PBEsol predicts that YTiNO2 (space group I212121, no. 24) has a computed min. direct gap of 1.637 eV.

r2SCAN gives BeZn4Se4Te (space group Cm, no. 8) a density of 5.247 g/cm3, a nearest-neighbor distance averaged over all atoms of 2.394 Å, an a-axis lattice constant of 13.22 Å, a b-axis length of 4.000 Å, a unit cell dimension c of 9.794 Å and a conventional unit cell angle β of 119.2 degrees.